Simulation summary

Crystal & Symmetry & Case & Functional & ε(0) \\
\hline
AlBN₂ & P3m1 & under 4 GPa & GGA-PBEsol & 10.1 \\